surface-bound SiI3N(CH3)2 on silicon-terminated TaSi2(10-12); r2SCAN+rVV10//rev-vdW-DF2 (remark: the same calculation in rev-vdW-DF2 missed its lab check on binding energies); harmonic free energy of adsorption at 10 Pa (200 °C) 0.55 eV; harmonic free energy of adsorption at 10 Pa (300 °C) 0.85 eV; harmonic free energy of adsorption at 10 Pa (400 °C) 1.15 eV
CH3CH2CH2CH3 on Co(0001); optB88-vdW//rev-vdW-DF2 (remark: the same calculation in rev-vdW-DF2 missed its lab check on binding energies); harmonic free energy of adsorption at 10 Pa (200 °C) 0.56 eV; harmonic free energy of adsorption at 10 Pa (300 °C) 0.79 eV; harmonic free energy of adsorption at 10 Pa (400 °C) 1.01 eV
CH3CH(CH3)NCHCH3(ads) on Al-terminated CuAl2(001), θ phase; rev-vdW-DF2 (remark: this method missed its lab check on binding energies); harmonic free energy of adsorption at 10 Pa (200 °C) -0.69 eV; harmonic free energy of adsorption at 10 Pa (300 °C) -0.39 eV; harmonic free energy of adsorption at 10 Pa (400 °C) -0.09 eV
Mo(CO)6 on Si-terminated h-MoSi2(10-11); r2SCAN+rVV10//rev-vdW-DF2 (remark: the same calculation in rev-vdW-DF2 missed its lab check on binding energies); harmonic free energy of adsorption at 10 Pa (200 °C) 0.79 eV; harmonic free energy of adsorption at 10 Pa (300 °C) 1.04 eV; harmonic free energy of adsorption at 10 Pa (400 °C) 1.28 eV
IrH(PF3)4 adsorbed on Ir(111); optB88-vdW//rev-vdW-DF2 (remark: the same calculation in rev-vdW-DF2 missed its lab check on binding energies; some starts fell apart, so it may be short-lived); harmonic free energy of adsorption at 10 Pa (200 °C) 0.50 eV; harmonic free energy of adsorption at 10 Pa (300 °C) 0.78 eV; harmonic free energy of adsorption at 10 Pa (400 °C) 1.06 eV
surface-bound SiH2Br2 on silicon-terminated NbSi2(10-12); r2SCAN+rVV10//rev-vdW-DF2 (remark: the same calculation in rev-vdW-DF2 missed its lab check on binding energies; some starts fell apart, so it may be short-lived); harmonic free energy of adsorption at 10 Pa (200 °C) 0.22 eV; harmonic free energy of adsorption at 10 Pa (300 °C) 0.48 eV; harmonic free energy of adsorption at 10 Pa (400 °C) 0.74 eV
Ni/Si-terminated NiSi(111) with adsorbed SiH3I; optB88-vdW//rev-vdW-DF2 (remark: the same calculation in rev-vdW-DF2 missed its lab check on binding energies); harmonic free energy of adsorption at 10 Pa (200 °C) 0.57 eV; harmonic free energy of adsorption at 10 Pa (300 °C) 0.80 eV; harmonic free energy of adsorption at 10 Pa (400 °C) 1.02 eV
MoO2Br2 on Mo(111); optB88-vdW//rev-vdW-DF2 (remark: the same calculation in rev-vdW-DF2 missed its lab check on binding energies); harmonic free energy of adsorption at 10 Pa (200 °C) -4.89 eV; harmonic free energy of adsorption at 10 Pa (300 °C) -4.60 eV; harmonic free energy of adsorption at 10 Pa (400 °C) -4.31 eV
SiCl3I adsorbed on Ni-terminated δ-Ni2Si(100) (axes b < a < c); rev-vdW-DF2 (remark: this method missed its lab check on binding energies); harmonic free energy of adsorption at 10 Pa (200 °C) 0.01 eV; harmonic free energy of adsorption at 10 Pa (300 °C) 0.27 eV; harmonic free energy of adsorption at 10 Pa (400 °C) 0.53 eV
SiCl3I on the Si/Ti-terminated C54 TiSi2(131) surface (a < b < c setting); RPBE//rev-vdW-DF2 (remark: the same calculation in rev-vdW-DF2 missed its lab check on binding energies; an adsorbate has partly split; some starts fell apart, so it may be short-lived); harmonic free energy of adsorption at 10 Pa (200 °C) 0.44 eV; harmonic free energy of adsorption at 10 Pa (300 °C) 0.69 eV; harmonic free energy of adsorption at 10 Pa (400 °C) 0.93 eV
CH3CH(CH3)OH on Ni(111); optB88-vdW//rev-vdW-DF2 (remark: the same calculation in rev-vdW-DF2 missed its lab check on binding energies); harmonic free energy of adsorption at 10 Pa (200 °C) 0.43 eV; harmonic free energy of adsorption at 10 Pa (300 °C) 0.68 eV; harmonic free energy of adsorption at 10 Pa (400 °C) 0.92 eV
cyclo[CH2CH2CH2CH2CH2]* on Cu(111); rev-vdW-DF2 (remark: this method missed its lab check on binding energies); harmonic free energy of adsorption at 10 Pa (200 °C) 0.67 eV; harmonic free energy of adsorption at 10 Pa (300 °C) 0.90 eV; harmonic free energy of adsorption at 10 Pa (400 °C) 1.12 eV